DFT results

| crystal | system | method | remark | NQCC C_Q for ¹⁷O [MHz] | asymmetry η_Q of the quadrupole coupling tensor |
|---|---|---|---|---|---|
| low-density amorphous InGaZnO₄ (5.24 g/cm³) | O atom (neighbours Ga at 1.90 Å (which has 4 O), Ga at 1.93 Å (5 O), In at 2.06 Å (4 O); 2.32 Å from the defect) at an O vacancy (charge +2; the missing O was bonded to 1 In, 1 Ga and 1 Zn; nearest metals Ga at 2.1 Å, In at 2.4 Å, Zn at 2.4 Å, Zn at 2.8 Å and In at 3.2 Å) | HSE06 on r2SCAN geometries | such values missed their lab check; a learned potential made the glass | 6.51 | 0.05 |